Simulation summary

Compound, Space group, Functional, Result
PdCoAs, No. 129, r2SCAN, N_3d(EF) of Co in states/(eV·Co atom) 0.20; N_4d(EF) of Pd in states/(eV·Pd atom) 0.17; N_4s(EF) of As in states/(eV·As atom) 0.037; N_4p(EF) of As in states/(eV·As atom) 0.12
Mo6AlGe, Pm-3, r2SCAN, N_4d(EF) of Mo in states/(eV·Mo atom) 0.58; N_3p(EF) of Al in states/(eV·Al atom) 0.13; N_4s(EF) of Ge in states/(eV·Ge atom) 0.011; N_4p(EF) of Ge in states/(eV·Ge atom) 0.13